Computed values

HSE06 gives W2Pb2S5Se3 in P3m1 (on the lattice of W2Sn2S5Se3) (remark: doubtful: a control may not isolate what it is meant to, or may not be quite as described) a DOS near E$_F$ (about ±0.4 eV) of 0.363 states/eV per atom.